First-principles data

NiAl$_2$ in P$\bar{3}$m1 by DFT (PBEsol) => V/N 13.5 Å^3/atom
KBaHfNbO$_6$ in F$\bar{4}$3m by DFT (PBEsol) (remark: doubtful) => average Hf-site bond length (6 nearest neighbors) 2.077 Å